Calculated properties

RPBE//r2SCAN+rVV10 run on non-crystalline Si3N4 with surface concentrations [NH2] = 4.3 nm⁻² and [NH] = 4.3 nm⁻², etch step (*N)2Si(OH)2 + H2O(g) + H2O(g) → (*N)Si(OH)3 + *NH + H2O(g) (H2O breaking the Si-N back bond, with a second H2O as the proton's relay; once the site has reacted with 1 H2O), fourfold-coordinated Si, initially 1.63/1.66 Å from its O neighbors and 1.75/1.79 Å from its N neighbors, 1.75 Å bond dissociates, 1.16 nm² simulation cell (remark: not checked against measurements; a better way to the gas may need less; its edge-sharing tetrahedra may be unusually reactive; one patch of a glass that a learned potential made; one site of one small amorphous model; the surface is metastable, as it has a lower form) finished: desorption energy of the gas-phase product = 0.05 eV
HSE06-D3(BJ)//r2SCAN+rVV10 with a CCSD(T) cluster correction run on bare siloxane-reconstructed α-quartz SiO2(0001), etch step (*O)2SiF2 + HF(g) + H2O(g) → (*O)SiF3 + *OH + H2O(g) (HF breaking the Si-O back bond, with H2O as the proton's relay; once the site has reacted with 2 HF), 1.44 nm² supercell (remark: not checked against measurements; a better way to the gas may need less) finished: desorption energy of the gas-phase product = 0.54 eV